Computed values

| Formula | Space group | Method | Remark | Formation energy [eV/atom] |
|---|---|---|---|---|
| CuInO2 | P3m1 | SevenNet-0 (machine-learned potential) | - | -0.9 |
| HfGeO4 | Pnc2 | GGA-PBE | - | -2.5 |
| ordered Hf0.25Ti0.75O2 | P2/m | GGA-PBE | - | -3.1 |
| SCl6 | Im-3m | rSCAN | doubtful: it includes the strain energy of another functional's geometry | 0.0 |
| InAlO3 | R32 | LDA | doubtful: it includes the strain energy of another functional's geometry | -2.5 |
| Sn3CGe2 | I-4m2 | GGA-PBEsol | - | 0.5 |
| θ-Ga2Cu | P4/mmm | GGA-PBEsol | - | 0.0 |
| ordered Cd0.75Zn0.25Se0.25Te0.75 | R3m | LDA | doubtful: it includes the strain energy of another functional's geometry | -0.4 |
| CrFeN2 | P-4m2 | PET-OMat-S (machine-learned potential) | - | -0.4 |
| Mo6GaSb | Pm-3 | GGA-PBE | - | 0.0 |
| Ag2H2OS | Pm | GGA-PBEsol | - | -0.3 |
| NbNi9Ga2 | P4/mmm | GGA-PBE | doubtful: it includes the strain energy of another functional's geometry | -0.3 |